Calculated properties

With r2SCAN meta-GGA, we obtain for Ag4 Pr3 Sn4 [Immm, orthorhombic] a shear modulus of elasticity of 43 GPa and an elastic modulus (E) of 109 GPa. With the study of adsorption in the RPA (on RPBE's orbitals and structures), we obtain for the Pt1 Sc2 Si3(111) surface [Fmmm, orthorhombic] a RPA energy of CO bound to a single surface atom minus that at its lowest-energy other site of -0.16 eV.